Calculations on BaAuScTe<sub>3</sub> (space group Pnma, #62) with r2SCAN+rVV10 yield an Au quadrupolar coupling constant C<sub>Q</sub> (absolute value) of 36.5 MHz and a highest NQR transition frequency for Au of 19.7 MHz.

Calculations on Y<sub>3</sub>NiIr (space group C2/m, #12) with r2SCAN yield an Ir quadrupolar coupling constant C<sub>Q</sub> (absolute value) of 363 MHz and a highest NQR transition frequency for Ir of 189 MHz.

With r2SCAN, we obtain for Sr<sub>2</sub>Rh<sub>4</sub>IrSb<sub>3</sub> (space group P-4m2, #115) an Ir quadrupolar coupling constant C<sub>Q</sub> (absolute value) of 158 MHz and a highest NQR transition frequency for Ir of 78.8 MHz.

Calculations on Cr<sub>2</sub>MnAuN (space group Pmm2, #25) with r2SCAN yield an Au quadrupolar coupling constant C<sub>Q</sub> (absolute value) of 70.6 MHz and a highest NQR transition frequency for Au of 40.6 MHz.

Calculations on BaAuAl (space group P213) with r2SCAN yield an Au quadrupolar coupling constant C<sub>Q</sub> (absolute value) of 561 MHz and a highest NQR transition frequency for Au of 281 MHz.

Calculations on BaAu<sub>2</sub>Ge (space group I-4m2, #119) with r2SCAN yield an Au quadrupolar coupling constant C<sub>Q</sub> (absolute value) of 626 MHz, a highest NQR transition frequency for Au of 324 MHz, a Ge-site V<sub>zz</sub> of 0.21 ×10²¹ V/m², a Ge quadrupolar coupling constant C<sub>Q</sub> (absolute value) of 0.998 MHz and a highest NQR transition frequency for Ge of 0.166 MHz.

With r2SCAN, we obtain for SrLa<sub>2</sub>Ru (space group P-3m1, #164) a La quadrupolar coupling constant C<sub>Q</sub> (absolute value) of 25.8 MHz, a highest NQR transition frequency for La of 5.52 MHz, a Ru-site V<sub>zz</sub> of -3.90 ×10²¹ V/m², an asymmetry parameter of the electric field gradient at Ru of 0.00, a Ru quadrupolar coupling constant C<sub>Q</sub> (absolute value) of 43.4 MHz and a highest NQR transition frequency for Ru of 13.0 MHz.

With r2SCAN, we obtain for Zr<sub>6</sub>NiAu<sub>2</sub> (space group P-62m, #189) an Au quadrupolar coupling constant C<sub>Q</sub> (absolute value) of 434 MHz and a highest NQR transition frequency for Au of 217 MHz.

With r2SCAN, we obtain for Na<sub>2</sub>AuP (space group Cmcm, #63) an Au quadrupolar coupling constant C<sub>Q</sub> (absolute value) of 709 MHz and a highest NQR transition frequency for Au of 363 MHz.

With r2SCAN+U, we obtain for CoIrAsO<sub>6</sub> (space group P-31c, #163) an Ir quadrupolar coupling constant C<sub>Q</sub> (absolute value) of 69.1 MHz and a highest NQR transition frequency for Ir of 34.6 MHz.

Calculations on Cs<sub>2</sub>LiMn(CN)<sub>6</sub> (space group C2/m, #12) with r2SCAN yield a Li quadrupolar coupling constant C<sub>Q</sub> (absolute value) of 0.026 MHz, a highest NQR transition frequency for Li of 0.013 MHz, a Mn-site V<sub>zz</sub> of 11.5 ×10²¹ V/m², an asymmetry parameter of the electric field gradient at Mn of 0.13, a Mn quadrupolar coupling constant C<sub>Q</sub> (absolute value) of 92.1 MHz and a highest NQR transition frequency for Mn of 27.5 MHz.

Calculations on Ti3NiIr2InAl2 (space group Amm2) with r2SCAN yield an Ir quadrupolar coupling constant C<sub>Q</sub> (absolute value) of 509 MHz and a highest NQR transition frequency for Ir of 267 MHz.

Calculations on NaAc<sub>4</sub>AuO<sub>8</sub> (space group Cmmm, #65) with r2SCAN yield an Au quadrupolar coupling constant C<sub>Q</sub> (absolute value) of 326 MHz and a highest NQR transition frequency for Au of 163 MHz.

Calculations on BaLa2Ni (space group R3m) with r2SCAN yield a Ni quadrupolar coupling constant C<sub>Q</sub> (absolute value) of 4.59 MHz and a highest NQR transition frequency for Ni of 2.30 MHz.

With r2SCAN, we obtain for MgAg<sub>3</sub>Au (space group Cmcm, #63) an Au quadrupolar coupling constant C<sub>Q</sub> (absolute value) of 151 MHz and a highest NQR transition frequency for Au of 75.8 MHz.

Calculations on Cs3HgI3 (space group R-3) with r2SCAN+rVV10 yield a Hg quadrupolar coupling constant C<sub>Q</sub> (absolute value) of 12.7 MHz and a highest NQR transition frequency for Hg of 6.34 MHz.

Calculations on Ca2TaIr4Ga3 (space group P-4m2) with r2SCAN yield a Ta quadrupolar coupling constant C<sub>Q</sub> (absolute value) of 179 MHz and a highest NQR transition frequency for Ta of 38.4 MHz.

Calculations on KAu(IO<sub>3</sub>)<sub>4</sub> (space group P1, #1) with r2SCAN yield an Au quadrupolar coupling constant C<sub>Q</sub> (absolute value) of 179 MHz and a highest NQR transition frequency for Au of 90.2 MHz.

Calculations on Cs<sub>2</sub>HgCl<sub>2</sub>F<sub>2</sub> (space group I4/mmm, #139) with r2SCAN+rVV10 yield a Hg quadrupolar coupling constant C<sub>Q</sub> (absolute value) of 210 MHz and a highest NQR transition frequency for Hg of 105 MHz.

Calculations on Cu<sub>2</sub>AuZn (space group P4/mmm, #123) with r2SCAN yield an Au quadrupolar coupling constant C<sub>Q</sub> (absolute value) of 89.4 MHz and a highest NQR transition frequency for Au of 44.7 MHz.

Calculations on Tl2CuHgBr5 (space group Cmc21) with r2SCAN+rVV10 yield a Hg quadrupolar coupling constant C<sub>Q</sub> (absolute value) of 80.8 MHz and a highest NQR transition frequency for Hg of 42.6 MHz.

With r2SCAN, we obtain for HoIr<sub>3</sub>B<sub>2</sub> (space group P6/mmm, #191) a B quadrupolar coupling constant C<sub>Q</sub> (absolute value) of 0.315 MHz and a highest NQR transition frequency for B of 0.157 MHz.

Calculations on CsAuAl2Br8 (space group R-3) with r2SCAN+rVV10 yield an Au quadrupolar coupling constant C<sub>Q</sub> (absolute value) of 22.0 MHz and a highest NQR transition frequency for Au of 11.0 MHz.

With r2SCAN, we obtain for LaIrIn<sub>4</sub> (space group Pmma, #51) an Ir quadrupolar coupling constant C<sub>Q</sub> (absolute value) of 138 MHz and a highest NQR transition frequency for Ir of 69.8 MHz.

With r2SCAN, we obtain for Ca<sub>8</sub>CuZn<sub>2</sub> (space group C2/m, #12) a Zn quadrupolar coupling constant C<sub>Q</sub> (absolute value) of 7.37 MHz and a highest NQR transition frequency for Zn of 2.17 MHz.

With r2SCAN, we obtain for La<sub>8</sub>CoIrPt<sub>2</sub> (space group P2/m, #10) an Ir quadrupolar coupling constant C<sub>Q</sub> (absolute value) of 495 MHz, a highest NQR transition frequency for Ir of 261 MHz, a Pt-site V<sub>zz</sub> of -35.8 ×10²¹ V/m² and an asymmetry parameter of the electric field gradient at Pt of 0.57.

With r2SCAN, we obtain for La<sub>2</sub>Ir<sub>2</sub>In (space group P4/mbm, #127) an Ir quadrupolar coupling constant C<sub>Q</sub> (absolute value) of 374 MHz and a highest NQR transition frequency for Ir of 195 MHz.

Calculations on Sr<sub>2</sub>Pd<sub>4</sub>AuGa<sub>3</sub> (space group P-4m2, #115) with r2SCAN yield an Au quadrupolar coupling constant C<sub>Q</sub> (absolute value) of 81.6 MHz and a highest NQR transition frequency for Au of 40.8 MHz.

With r2SCAN, we obtain for La<sub>2</sub>HgGe<sub>2</sub> (space group P4/mbm, #127) a Hg quadrupolar coupling constant C<sub>Q</sub> (absolute value) of 57.3 MHz, a highest NQR transition frequency for Hg of 28.7 MHz and an asymmetry parameter of the electric field gradient at Ge of 0.03.

Calculations on LaIrP (space group I41md) with r2SCAN yield an Ir quadrupolar coupling constant C<sub>Q</sub> (absolute value) of 865 MHz and a highest NQR transition frequency for Ir of 435 MHz.

Calculations on Ti<sub>5</sub>VAu<sub>2</sub> (space group P-4m2, #115) with r2SCAN yield an Au quadrupolar coupling constant C<sub>Q</sub> (absolute value) of 50.1 MHz and a highest NQR transition frequency for Au of 25.5 MHz.

Calculations on SrMg<sub>3</sub>Au (space group P2<sub>1</sub>/m, #11) with r2SCAN yield an Au quadrupolar coupling constant C<sub>Q</sub> (absolute value) of 244 MHz and a highest NQR transition frequency for Au of 135 MHz.